Computed values

We ran DFT-r2SCAN on O6PoRb2Tl2 in C2/m and found that its electron density of states mass is 2.6 m_e, its effective density of conduction states at 300 K is 1.1e+20 per cm³, its distance to the next conduction band is 0.95 eV, its hole mass is 11 m_e, its hole density of states mass is 17 m_e and its effective density of valence states at 300 K is 1.8e+21 per cm³.
When zinc manganese oxide (Zn3Mn9O16) in P-4m2 is calculated with r2SCAN+U, the electron density of states mass is 1.7 m_e, the effective density of conduction states at 300 K is 5.4e+19 per cm³, the distance to the next conduction band of its spin is 0.03 eV, the distance to the conduction bottom of the other spin is 0.00 eV, the hole mass is 3.5 m_e and the hole density of states mass is 4.1 m_e.
We ran DFT-r2SCAN on β-CO3Rb2 in Pnma and found that its electron density of states mass is 0.58 m_e, its effective density of conduction states at 300 K is 1.1e+19 per cm³, its distance to the next conduction band is 0.99 eV, its hole mass is 6.8 m_e, its hole density of states mass is 8.5 m_e and its effective density of valence states at 300 K is 6.3e+20 per cm³.
When ILaO9V2 in Pbcm is calculated with DFT-r2SCAN, the electron density of states mass is 14 m_e, the effective density of conduction states at 300 K is 1.3e+21 per cm³, the distance to the next conduction band is 0.00 eV, the hole mass is 5.4 m_e, the hole density of states mass is 5.3 m_e and the effective density of valence states at 300 K is 3e+20 per cm³.
When Ag3VO4 in P-43n is calculated with DFT-r2SCAN, the electron density of states mass is 1.4 m_e, the effective density of conduction states at 300 K is 4.1e+19 per cm³, the distance to the next conduction band is 0.52 eV, the hole mass is 1.7 m_e, the hole density of states mass is 3.4 m_e and the effective density of valence states at 300 K is 1.6e+20 per cm³.
We ran r2SCAN+rVV10 on barium silver nitride (Ba2AgN) in R3m and found that its electron density of states mass is 0.35 m_e, its effective density of conduction states at 300 K is 5.1e+18 per cm³, its distance to the next conduction band is 0.57 eV, its hole mass is 0.73 m_e, its hole density of states mass is 4.2 m_e and its effective density of valence states at 300 K is 2.1e+20 per cm³.
We ran r2SCAN+U on CeK3O8P2 in P21/m and found that its electron density of states mass is 22 m_e, its effective density of conduction states at 300 K is 2.6e+21 per cm³, its distance to the next conduction band of its spin is 0.00 eV, its distance to the conduction bottom of the other spin is 0.83 eV, its hole density of states mass is 24 m_e and its effective density of valence states at 300 K is 3e+21 per cm³.
When lead cadmium oxide (PbCdO3) in Pnma is calculated with DFT-r2SCAN, the electron density of states mass is 0.13 m_e, the effective density of conduction states at 300 K is 1.2e+18 per cm³, the distance to the next conduction band is 2.86 eV, the hole mass is 4.7 m_e, the hole density of states mass is 7.7 m_e and the effective density of valence states at 300 K is 5.3e+20 per cm³.
We ran r2SCAN+rVV10 on calcium bismuth fluoride (Ca5Bi3F) in I4/mcm and found that its electron density of states mass is 0.16 m_e, its effective density of conduction states at 300 K is 1.6e+18 per cm³, its distance to the next conduction band is 0.31 eV, its hole mass is 0.30 m_e, its hole density of states mass is 0.59 m_e and its effective density of valence states at 300 K is 1.1e+19 per cm³.
When cesium rubidium arsenide (Cs2RbAs) in P63/mmc is calculated with r2SCAN+rVV10, the electron density of states mass is 0.20 m_e, the effective density of conduction states at 300 K is 2.2e+18 per cm³, the distance to the next conduction band is 1.58 eV, the hole mass is 1.8 m_e, the hole density of states mass is 3.5 m_e and the effective density of valence states at 300 K is 1.6e+20 per cm³.
We ran r2SCAN+rVV10 on potassium aluminum selenide (KAlSe2) in C2/c and found that its electron density of states mass is 0.28 m_e, its effective density of conduction states at 300 K is 3.6e+18 per cm³, its distance to the next conduction band is 0.46 eV, its hole mass is 1.4 m_e, its hole density of states mass is 2.3 m_e and its effective density of valence states at 300 K is 8.8e+19 per cm³.
When MgO12P4V in C2/c is calculated with r2SCAN+U, the electron density of states mass is 0.34 m_e, the effective density of conduction states at 300 K is 4.9e+18 per cm³, the distance to the next conduction band of its spin is 0.61 eV, the distance to the conduction bottom of the other spin is 0.09 eV, the hole mass is 13 m_e and the hole density of states mass is 8.4 m_e.
We ran DFT-r2SCAN on lithium scandium platinum silicide (LiScPtSi) in F-43m and found that its electron density of states mass is 7.2 m_e, its effective density of conduction states at 300 K is 4.9e+20 per cm³, its distance to the next conduction band is 0.57 eV, its hole mass is 0.36 m_e, its hole density of states mass is 2.2 m_e and its effective density of valence states at 300 K is 8.3e+19 per cm³.
We ran r2SCAN+rVV10 on C13H19Cl2NO in P-1 and found that its electron density of states mass is 8.0 m_e, its effective density of conduction states at 300 K is 5.7e+20 per cm³, its distance to the next conduction band is 0.04 eV, its hole mass is 12 m_e, its hole density of states mass is 12 m_e and its effective density of valence states at 300 K is 1e+21 per cm³.
We ran r2SCAN+U on calcium zinc cobalt fluoride (CaZnCoF6) in P-31c and found that its electron density of states mass is 12 m_e, its effective density of conduction states at 300 K is 1e+21 per cm³, its distance to the next conduction band of its spin is 0.00 eV, its distance to the conduction bottom of the other spin is 0.30 eV, its hole density of states mass is 28 m_e and its effective density of valence states at 300 K is 3.7e+21 per cm³.
We ran r2SCAN+U on potassium uranium oxide (K4U3O10) in Cmmm and found that its electron density of states mass is 27 m_e, its effective density of conduction states at 300 K is 3.6e+21 per cm³, its distance to the next conduction band of its spin is 0.00 eV, its distance to the conduction bottom of the other spin is 0.03 eV, its hole density of states mass is 24 m_e and its effective density of valence states at 300 K is 2.9e+21 per cm³.
When NiSeO3·2H2O in P21/c is calculated with r2SCAN+U, the electron density of states mass is 13 m_e, the effective density of conduction states at 300 K is 1.2e+21 per cm³, the distance to the next conduction band of its spin is 0.00 eV, the hole mass is 12 m_e, the hole density of states mass is 12 m_e and the effective density of valence states at 300 K is 1.1e+21 per cm³.
When rubidium potassium copper arsenide (Rb3K2CuAs2) in R-3m is calculated with r2SCAN+rVV10, the electron density of states mass is 0.23 m_e, the effective density of conduction states at 300 K is 2.8e+18 per cm³, the distance to the next conduction band is 1.39 eV, the hole mass is 2.5 m_e, the hole density of states mass is 8.1 m_e and the effective density of valence states at 300 K is 5.8e+20 per cm³.
When Li3AlBi2 in Ibam is calculated with DFT-r2SCAN, the electron density of states mass is 0.36 m_e, the effective density of conduction states at 300 K is 5.5e+18 per cm³, the distance to the next conduction band is 0.76 eV, the hole mass is 0.30 m_e, the hole density of states mass is 0.38 m_e and the effective density of valence states at 300 K is 6e+18 per cm³.
When bismuth gold sulfide (BiAuS2) in Cm is calculated with r2SCAN+rVV10, the electron density of states mass is 0.49 m_e, the effective density of conduction states at 300 K is 8.6e+18 per cm³, the distance to the next conduction band is 0.91 eV, the hole mass is 0.61 m_e, the hole density of states mass is 2.2 m_e and the effective density of valence states at 300 K is 8.2e+19 per cm³.
When K2AcPuS4 in P2/m is calculated with r2SCAN+rVV10, the electron density of states mass is 6.2 m_e, the effective density of conduction states at 300 K is 3.9e+20 per cm³, the distance to the next conduction band of its spin is 0.16 eV, the distance to the conduction bottom of the other spin is 0.92 eV, the hole mass is 5.0 m_e and the hole density of states mass is 3.2 m_e.
When cesium strontium neptunium oxide (Cs3Sr2NpO6) in C2/m is calculated with DFT-r2SCAN, the electron density of states mass is 5.0 m_e, the effective density of conduction states at 300 K is 2.8e+20 per cm³, the distance to the next conduction band of its spin is 0.14 eV, the distance to the conduction bottom of the other spin is 0.28 eV, the hole mass is 35 m_e and the hole density of states mass is 9.0 m_e.
When MnPdPtO6 in P-31c is calculated with DFT-r2SCAN, the electron density of states mass is 1.1 m_e, the effective density of conduction states at 300 K is 3e+19 per cm³, the distance to the next conduction band of its spin is 0.23 eV, the hole mass is 3.8 m_e, the hole density of states mass is 4.2 m_e and the effective density of valence states at 300 K is 2.2e+20 per cm³.
When thallium silver uranium sulfide (Tl2Ag2US4) in C2/m is calculated with DFT-r2SCAN, the electron density of states mass is 2.6 m_e, the effective density of conduction states at 300 K is 1e+20 per cm³, the distance to the next conduction band of its spin is 0.10 eV, the distance to the conduction bottom of the other spin is 0.18 eV, the hole mass is 3.2 m_e and the hole density of states mass is 3.2 m_e.